{"compound": "hexagonal TaMoC₂", "space_group": "P6̄m2, hexagonal", "system": "(3+3) SL", "method": "optB88-vdW", "electronic density of states near the Fermi level (within about 0.4 eV) [states/eV per atom]": 0.502}
{"compound": "orthorhombic PdAg₄", "space_group": "Immm, orthorhombic", "method": "r2SCAN meta-GGA", "electronic density of states near the Fermi level (within about 0.4 eV) [states/eV per atom]": 0.286}
{"compound": "orthorhombic ordered YSn₀.₅Ge₀.₅", "space_group": "Amm2, orthorhombic", "system": "(1+1) SL", "method": "r2SCAN-L", "electronic density of states near the Fermi level (within about 0.4 eV) [states/eV per atom]": 0.525}
{"compound": "hexagonal Y₂Pt₄PbGe", "space_group": "P6̄m2, hexagonal", "system": "(2+2) SL", "method": "GGA-PBEsol", "electronic density of states near the Fermi level (within about 0.4 eV) [states/eV per atom]": 0.448}
{"compound": "CMo2", "space_group": "P-3m1", "method": "r2SCAN meta-GGA", "electronic density of states near the Fermi level (within about 0.4 eV) [states/eV per atom]": 0.510}
{"compound": "cubic Co₂FeGa", "space_group": "Fm3̄m, cubic", "method": "DFT-LDA", "electronic density of states near the Fermi level (within about 0.4 eV) [states/eV per atom]": 0.674, "spin polarisation near the Fermi level [%]": -34.26, "maximum atom-resolved spin moment [Bohr magnetons]": 2.662, "E_MAE (easy axis > 0) [meV per atom]": 0.000, "magnetocrystalline anisotropy energy density (positive for an easy axis) [MJ/m³]": 0.000, "M_orb for the most magnetic atomic species [Bohr magnetons]": 0.054}
{"compound": "cubic HfMn₄Zn", "space_group": "F4̄3m, cubic", "method": "HSE03", "electronic density of states near the Fermi level (within about 0.4 eV) [states/eV per atom]": 0.823}
{"compound": "NbMoAs2", "space_group": "Pc", "system": "2 + 2 superlattice", "method": "GGA-PBEsol", "electronic density of states near the Fermi level (within about 0.4 eV) [states/eV per atom]": 0.505, "isotropic shear modulus μ (Hill approximation) [GPa]": 101.2, "Young's modulus E in the Hill approximation [GPa]": 257.6, "VRH Poisson's ratio": 0.273, "longitudinal wave velocity of the polycrystalline aggregate [km/s]": 6.161, "transverse wave speed c_T in a polycrystalline solid [km/s]": 3.441}
{"compound": "Hf4ZnSn", "space_group": "P4/mmm", "system": "1 + 1 superlattice", "method": "DFT-LDA", "electronic density of states near the Fermi level (within about 0.4 eV) [states/eV per atom]": 0.675}
{"compound": "Ta4AuGa", "space_group": "I422", "method": "v2-sregTM", "electronic density of states near the Fermi level (within about 0.4 eV) [states/eV per atom]": 0.625}
{"compound": "tetragonal ordered Zr₀.₅Ti₀.₅PtNiCd", "space_group": "P4̄m2, tetragonal", "system": "(2+2) SL", "method": "AM05", "electronic density of states near the Fermi level (within about 0.4 eV) [states/eV per atom]": 0.742}
{"compound": "GdH3", "space_group": "P63/mmc", "method": "WC", "electronic density of states near the Fermi level (within about 0.4 eV) [states/eV per atom]": 0.045, "spin polarisation near the Fermi level [%]": 16.00, "maximum atom-resolved spin moment [Bohr magnetons]": 6.956}